DFT results

crystal & space group & system & theory & result & experiment \\
\hline
ordered Na0.25Li0.75N & Cmmm, no. 65 & no spin & r²SCAN & ρ_calc 2.22 g/cm^3; cohesive energy per atom 3.42 eV/atom; DOS(EF) 0.19 per eV per atom & - \\
Ni5SiO8 & P-31m, no. 162 & - & r2SCAN+U & formation energy from the elements -1.5 eV/atom & - \\
RbNa2Zn3As3 & P63/mcm, no. 193 & - & r²SCAN & ρ_calc 4.16 g/cm^3; formation energy ΔEcp relative to the most competing phases 36 meV/atom; cohesive energy per atom 2.29 eV/atom & - \\
δ-titanium hydride & - & - & PBE & net spin moment 0.0 μB per atom & - \\
LiCuBe4 & P63mc, no. 186 & - & r²SCAN & formation energy from the elements 0.0 eV/atom & - \\
dibarium nitride & P-3m1, no. 164 & - & r2SCAN+rVV10 & net spin moment 0.0 μB per atom & - \\
Na3CrCl5 & Cmmm, no. 65 & - & r2SCAN+U+rVV10 & net spin moment 0.0 μB per atom & - \\
Mo5CoB4 & P4/m, no. 83 & - & PBE & net spin moment 0.0 μB per atom & - \\
MnCO3 & R3 & - & r2SCAN+U & net spin moment 0.0 μB per atom & - \\
Ag4Cr5S10 & C2/m, no. 12 & - & r2SCAN+rVV10 & cell volume per atom 17 A^3/atom & - \\
thulium oxyselenide & P63/mmc, no. 194 & - & r²SCAN & cell volume per atom 16 A^3/atom & - \\
MnNbSbO6 & Cmmm, no. 65 & - & r2SCAN+U & ρ_calc 5.73 g/cm^3; formation energy ΔEcp relative to the most competing phases 18 meV/atom & - \\
Al3BC3 & P63, no. 173 & - & HSE06 & calculated bandgap 2.4 eV & - \\
PbBi2F8 & C2/m, no. 12 & - & HSE06 & calculated smallest direct band-gap energy Eg,dir 5.86 eV & - \\
LiTiPdAl & F-43m & - & r2SCAN+rVV10 & ρ_calc 5.49 g/cm^3; formation energy ΔEcp relative to the most competing phases -61 meV/atom; cohesive energy per atom 4.27 eV/atom & - \\
ZrPt & P63/mmc, no. 194 & - & PBE & formation energy from the elements -0.9 eV/atom & ZrPt (Cmcm): formation enthalpy = -190 kJ/mol \\